LDA gives Pd6FeSb (space group P4/mmm) a density of states within about 0.2 eV of the Fermi level of 0.760 states/eV per atom, a spin polarisation near the Fermi level of -45.99 % and a largest spin moment on one atom of 3.215 μB.
r²SCAN+SOC gives Ru2CoAgAl6 (space group Amm2) (at 5 GPa) a density of states within about 0.2 eV of the Fermi level of 0.345 states/eV per atom.
LDA predicts that TaHfS2Se2 (space group C2/m) ((100) biaxial strain, ε∥ = -2.25%, ε⊥ = 0) has a density of states within about 0.2 eV of the Fermi level of 0.337 states/eV per atom.
r²SCAN+rVV10 gives Mo2Ti2C3N (space group R-3m) a density of states within about 0.2 eV of the Fermi level of 0.308 states/eV per atom.
r²SCAN predicts that InSrBa2O (space group P4/mmm) has a density of states within about 0.2 eV of the Fermi level of 0.685 states/eV per atom, a shear modulus (Hill average) of 21.16 GPa, a Young's modulus (Hill average) of 53.15 GPa, an elastic constant C11 of 58.62 GPa, an elastic constant C12 of 15.35 GPa and an elastic constant C13 of 30.01 GPa.
rVV10 gives Nb2PdS6 (space group C2/m) (uniaxial strain ∥ [010]: +2%, transverse dimensions constant) a density of states within about 0.2 eV of the Fermi level of 0.140 states/eV per atom, an energy relative to the unstrained cell of 3.820 meV/atom and a uniaxial stress, positive in tension of 3.111 GPa.
HSE gives Al2ZnTa (space group I-4m2) a density of states within about 0.2 eV of the Fermi level of 0.253 states/eV per atom, a mean Fermi velocity of 7.155 10⁵ m/s, a shear modulus (Hill average) of 91.55 GPa, a Young's modulus (Hill average) of 223.6 GPa, an energy relative to the I4/mmm structure of 4.53 meV/atom and a Poisson's ratio (Hill average) of 0.221.
vdW-DF-C09 predicts that BaIrRhO6 (space group P312) (remark: doubtful: the average over energy may be far from the value at the Fermi level itself, and can even change the other way) has a density of states within about 0.2 eV of the Fermi level of 0.668 states/eV per atom.
GFN1-xTB (tight binding) gives ZrSe2 (space group R3m) (remark: doubtful: it relaxed to a cell whose proportions differ from the given one's by over 8%) a density of states within about 0.2 eV of the Fermi level of 1.321 states/eV per atom and a mean Fermi velocity of 0.422 10⁵ m/s.
r²SCAN predicts that Sr2Au4AgSn3 (space group P-4m2) (+2% biaxial strain in the (001) plane) has a density of states within about 0.2 eV of the Fermi level of 0.334 states/eV per atom, an energy relative to the unstrained cell of 4.171 meV/atom and a mean in-plane stress, positive in tension of 1.302 GPa.
MS-PBEl gives Mn2FePtPd2 (space group P4mm) (+3% uniaxial strain along [110]) (remark: not the ground state) a density of states within about 0.2 eV of the Fermi level of 0.469 states/eV per atom, a spin polarisation near the Fermi level of -48.75 % and a largest spin moment on one atom of 4.128 μB.
GGA-PBEsol gives Ni2SnSb (space group P-6m2) (+2.25% biaxial strain in the (11-20) plane, other dimensions held) a density of states within about 0.2 eV of the Fermi level of 0.528 states/eV per atom, a mean Fermi velocity of 6.162 10⁵ m/s, an energy relative to the unstrained cell of 14.35 meV/atom and a mean in-plane stress, positive in tension of 5.834 GPa.
r²SCAN predicts that RhFe4Nb (space group F-43m) (↑↑ spin arrangement) has a density of states within about 0.2 eV of the Fermi level of 0.883 states/eV per atom, a spin polarisation near the Fermi level of -58.70 % and a largest spin moment on one atom of 2.668 μB.
r²SCAN gives Zn2LaGeC (space group Cmcm) (biaxial ε∥ = +0.8%, (001) plane) a density of states within about 0.2 eV of the Fermi level of 0.409 states/eV per atom, an energy relative to the unstrained cell of 1.136 meV/atom and a mean in-plane stress, positive in tension of 1.246 GPa.
LDA predicts that ZrHf2Se4Te2 (space group Cm) (pressure: 6 GPa) has a density of states within about 0.2 eV of the Fermi level of 0.238 states/eV per atom.
HSE predicts that NbPt3 (space group Pm-3m) (-0.75% uniaxial strain along [001]) has a density of states within about 0.2 eV of the Fermi level of 1.085 states/eV per atom and a mean Fermi velocity of 3.089 10⁵ m/s.
BLYP predicts that CoNiSi2 (space group P21) (+3.6% biaxial strain in the (010) plane) (remark: doubtful: the average over energy may be far from the value at the Fermi level itself, and can even change the other way) has a density of states within about 0.2 eV of the Fermi level of 0.413 states/eV per atom.
vdW-DF-C09 predicts that IrCs2F6 (space group Fm-3m) (biaxial ε∥ = +2%, (111) plane) has a density of states within about 0.2 eV of the Fermi level of 0.914 states/eV per atom, a spin polarisation near the Fermi level of -97.74 % and a largest spin moment on one atom of 0.668 μB.
r²SCAN+rVV10 gives Pt3TeS3Se2 (space group P3m1) a density of states within about 0.2 eV of the Fermi level of 0.152 states/eV per atom.
GGA-PBEsol predicts that Ag5Pd3 (space group Amm2) has a density of states within about 0.2 eV of the Fermi level of 0.421 states/eV per atom.
HSE gives NbVCrN3 (space group I4mm) (in the unit cell of CrTiNbN3) (remark: doubtful) a density of states within about 0.2 eV of the Fermi level of 0.243 states/eV per atom, a spin polarisation near the Fermi level of 16.29 % and a largest spin moment on one atom of 2.937 μB.
PBEsol+SOC predicts that L10 PtV has a density of states within about 0.2 eV of the Fermi level of 0.685 states/eV per atom.
PBEsol+SOC predicts that V3N (space group P-6m2) (in the unit cell of Mn3N) has a density of states within about 0.2 eV of the Fermi level of 1.125 states/eV per atom.
HSE predicts that RuIr (space group P-3m1) has a density of states within about 0.2 eV of the Fermi level of 0.774 states/eV per atom.
mBEEF gives Mn2BaNP (space group Cmcm) (pressure: 2.5 GPa) (remark: not the ground state) a density of states within about 0.2 eV of the Fermi level of 0.741 states/eV per atom and a spin polarisation near the Fermi level of -5.26 %.
HISS gives Cd4Al2Sr3 (space group C2/m) a density of states within about 0.2 eV of the Fermi level of 0.389 states/eV per atom.
BLYP gives Sn2InAu6 (space group C2/m) (+1.5% shear deformation between [100] and [010]) a density of states within about 0.2 eV of the Fermi level of 0.334 states/eV per atom.
r²SCAN predicts that CrMn3Ni2 (space group Amm2) has a density of states within about 0.2 eV of the Fermi level of 1.243 states/eV per atom.
rVV10 gives Pd2Se3 (space group R-3m) a density of states within about 0.2 eV of the Fermi level of 0.563 states/eV per atom, a shear modulus (Hill average) of 24.54 GPa, a Young's modulus (Hill average) of 66.09 GPa, an elastic constant C11 of 109.9 GPa, an elastic constant C12 of 61.50 GPa and an elastic constant C13 of 56.40 GPa.
GGA-PBEsol gives Ta3W2C5 (space group R-3m) (in the unit cell of W2Zr3C5) a density of states within about 0.2 eV of the Fermi level of 0.423 states/eV per atom.
HISS gives NiCe (space group Cmcm) (+1% [010] uniaxial strain) a density of states within about 0.2 eV of the Fermi level of 0.601 states/eV per atom and a mean Fermi velocity of 3.213 10⁵ m/s.
LDA gives SbInPAs (space group R3m) (pressure: 2 GPa) a density of states within about 0.2 eV of the Fermi level of 0.209 states/eV per atom and a mean Fermi velocity of 5.123 10⁵ m/s.